Computed values

With rev-vdW-DF2, we obtain for the dissociation of Al(CH3CH(CH2)CH3)(CH3)* into Al(CH3)* and CH3CH(CH2)CH3* on Al-terminated Al3Ti(110) (remark: this method missed its lab check; no saddle, as the path falls straight to the products) an Ea along the proposed path (from the adsorbed reactant) of 0.01 eV. Calculations on the reaction AlH(CH3)Br* → AlH(CH3)* + Br* on Al-terminated Al3Ta(110) with r2SCAN+rVV10//rev-vdW-DF2 (remark: the same calculation in rev-vdW-DF2 missed its lab check; no saddle was found on the path; the top lies below the separated reactants or products) yield an Ea along the proposed path (from the adsorbed reactant) of 0.33 eV and an apparent barrier along the proposed path, referenced to the gas-phase reactant of -1.93 eV. With r2SCAN+rVV10//rev-vdW-DF2, we obtain for the reaction SiHBr2* → SiHBr* + Br* on Si-terminated C49-TiSi2(021) (axes a < c < b) (remark: the same calculation in rev-vdW-DF2 missed its lab check; the surface itself rearranges; no saddle, as the path falls straight to the products) an Ea along the proposed path (from the adsorbed reactant) of 0.18 eV. With rev-vdW-DF2, we obtain for the reaction MoHCp2* → MoH(Cp)* + (Cp)* on Si-terminated hexagonal MoSi2(10-11) (remark: this method missed its lab check; the surface itself rearranges; a stray imaginary mode, so a lower structure may lie near; no saddle was found on the path) an Ea along the proposed path (from the adsorbed reactant) of 0.19 eV. Calculations on the reaction Al(N(CH3)2)(CH3)2* → Al(N(CH3)2)(CH3)* + CH3* on Al-terminated γ-TiAl(110) with RPBE//rev-vdW-DF2 (remark: no saddle was found on the path; the top lies below the separated reactants or products) yield an Ea along the proposed path (from the adsorbed reactant) of -0.09 eV and an apparent barrier along the proposed path, referenced to the gas-phase reactant of -0.68 eV. Calculations on SiH2I2* → SiHI2* + H* on the Si-terminated NbSi2(10-12) surface with optB88-vdW//rev-vdW-DF2 (remark: the same calculation in rev-vdW-DF2 missed its lab check; an adsorbate has partly split; it probably has a faster way to split; no saddle, as the path falls straight to the products; further bonds break past the saddle) yield an Ea along the proposed path (from the adsorbed reactant) of 0.37 eV. Calculations on the surface reaction Ir(cyclo[CCHCHCHCH])(cod)(ads) → Ir(cod)(ads) + cyclo[CCHCHCHCH](ads) on Ir(211) (cod: 1,5-cyclooctadiene) with optB88-vdW//rev-vdW-DF2 (remark: the same calculation in rev-vdW-DF2 missed its lab check; no saddle, and the path may rise further) yield an Ea along the proposed path (from the adsorbed reactant) of 0.60 eV. With RPBE//rev-vdW-DF2, we obtain for the reaction AlCl3* → AlCl2* + Cl* on Ru(0001) (remark: it probably has a faster way to split; no saddle, as the path falls straight to the products) an Ea along the proposed path (from the adsorbed reactant) of 0.02 eV and an apparent barrier along the proposed path, referenced to the gas-phase reactant of -1.14 eV. Calculations on the surface reaction Co(CO)2_ads → Co(CO)_ads + CO_ads at the Co/Si-terminated (100) surface of CoSi with RPBE//rev-vdW-DF2 (remark: no saddle was found on the path) yield an Ea along the proposed path (from the adsorbed reactant) of 0.32 eV. With r2SCAN+rVV10//rev-vdW-DF2, we obtain for the reaction Mo(NH)Cl4* → Mo(HCl)NCl3* on Mo/N-terminated β-Mo2N(001) (remark: the same calculation in rev-vdW-DF2 missed its lab check; no saddle was found on the path; the top lies below the separated reactants or products) an Ea along the proposed path (from the adsorbed reactant) of 1.30 eV. With r2SCAN+rVV10//rev-vdW-DF2, we obtain for the loss of one H atom from adsorbed SiH2 to the Co(0001) surface, leaving SiH* and H* (remark: the same calculation in rev-vdW-DF2 missed its lab check; no saddle was found on the path) an Ea along the proposed path (from the adsorbed reactant) of 0.41 eV. With RPBE//rev-vdW-DF2, we obtain for the reaction SiI3* → SiI2* + I* on Si-terminated ZrSi2(021) (axes c < a < b) (remark: no saddle, as the path falls straight to the products; the top lies below the separated reactants or products) an Ea along the proposed path (from the adsorbed reactant) of -0.04 eV. Calculations on bond cleavage in Ta(NH2)Br5* yielding Ta(NH2)Br4* + Br* on ε-TaN(10-11) terminated by N atoms with optB88-vdW//rev-vdW-DF2 (remark: the same calculation in rev-vdW-DF2 missed its lab check; no saddle, as the path falls straight to the products; a reactant or product has no intact minimum; further bonds break past the saddle) yield an Ea along the proposed path (from the adsorbed reactant) of 0.03 eV. With rev-vdW-DF2, we obtain for scission of surface-bound Al(CH3)2F into surface-bound Al(CH3)F and CH3 on W(110) (remark: this method missed its lab check; a bond is so stretched that an adsorbate may be little more than its pieces; no saddle, as the path falls straight to the products; the top lies below the separated reactants or products) an Ea along the proposed path (from the adsorbed reactant) of -0.03 eV. Calculations on the elementary step SiClI2* + * → SiI2* + Cl* on tetragonal WSi2(112) with Si termination with rev-vdW-DF2 (remark: this method missed its lab check; no saddle was found on the path) yield an Ea along the proposed path (from the adsorbed reactant) of 0.15 eV. With rev-vdW-DF2, we obtain for the loss of one O atom from adsorbed MoOF4 to the Mo(321) surface, leaving MoF4* and O* (remark: this method missed its lab check; it probably has a faster way to split; no saddle, as the path falls straight to the products) an Ea along the proposed path (from the adsorbed reactant) of 0.17 eV and an apparent barrier along the proposed path, referenced to the gas-phase reactant of -4.25 eV. With rev-vdW-DF2, we obtain for the reaction Co(tmeda)* → Co* + tmeda* on Al/Co-terminated CoAl(110) (tmeda: tetramethylethylenediamine) (remark: this method missed its lab check; the program warned about an electronic state; no saddle was found on the path) an Ea along the proposed path (from the adsorbed reactant) of 1.46 eV. Calculations on Al(CH3)ClF* → AlClF* + CH3* on Al-terminated RuAl(100) with optB88-vdW//rev-vdW-DF2 (remark: the same calculation in rev-vdW-DF2 missed its lab check; no saddle, as the path falls straight to the products) yield an Ea along the proposed path (from the adsorbed reactant) of 1.05 eV and an apparent barrier along the proposed path, referenced to the gas-phase reactant of -1.33 eV. Calculations on the surface reaction SiH2CH2CHCH2* → SiHCH2CHCH2* + H* on the Si-terminated MnP-type RhSi(011) surface (axes b < a < c) with r2SCAN+rVV10//rev-vdW-DF2 (remark: the same calculation in rev-vdW-DF2 missed its lab check; no saddle was found on the path) yield an Ea along the proposed path (from the adsorbed reactant) of 0.47 eV. With optB88-vdW//rev-vdW-DF2, we obtain for the reaction AlH2Cl* → AlH2* + Cl* on Al/Ni-terminated NiAl(110) (remark: the same calculation in rev-vdW-DF2 missed its lab check; no saddle was found on the path; the top lies below the separated reactants or products) an Ea along the proposed path (from the adsorbed reactant) of 0.51 eV and an apparent barrier along the proposed path, referenced to the gas-phase reactant of -1.37 eV. Calculations on Al(CH3CH(CH2)CH3)Cl2* → Al(CH3CH(CH2)CH3)Cl* + Cl* on the Al/Rh-terminated RhAl(110) surface with r2SCAN+rVV10//rev-vdW-DF2 (remark: the same calculation in rev-vdW-DF2 missed its lab check; no saddle was found on the path; the top lies below the separated reactants or products) yield an Ea along the proposed path (from the adsorbed reactant) of -0.01 eV and an apparent barrier along the proposed path, referenced to the gas-phase reactant of -2.27 eV. Calculations on the elementary step Si2H6* → SiH3SiH2* + H* at the Ni/Si-terminated (111) surface of NiSi with optB88-vdW//rev-vdW-DF2 (remark: the same calculation in rev-vdW-DF2 missed its lab check; no saddle was found on the path; the top lies below the separated reactants or products) yield an Ea along the proposed path (from the adsorbed reactant) of -0.05 eV and an apparent barrier along the proposed path, referenced to the gas-phase reactant of -0.36 eV. Calculations on the reaction Cu(hfac)2* → Cu(hfac)* + hfac* on Al-terminated θ-CuAl2(001) precovered with 0.5 hfac per nm² (1.83 nm² cell, hfac: hexafluoroacetylacetonate) with r2SCAN+rVV10//rev-vdW-DF2 (remark: the same calculation in rev-vdW-DF2 missed its lab check on clean surfaces' barriers; an adsorbed state may be short-lived; it may split as it lands; the surface itself rearranges; no saddle was found on the path) yield an Ea along the proposed path (from the adsorbed reactant) of 0.03 eV. With optB88-vdW//rev-vdW-DF2, we obtain for the decomposition SiFI3* → SiFI2* + I* over Si-terminated IrSi(011), indexed with b < a < c (remark: the same calculation in rev-vdW-DF2 missed its lab check; no saddle, as the path falls straight to the products; the top lies below the separated reactants or products) an Ea along the proposed path (from the adsorbed reactant) of -0.03 eV and an apparent barrier along the proposed path, referenced to the gas-phase reactant of -0.94 eV.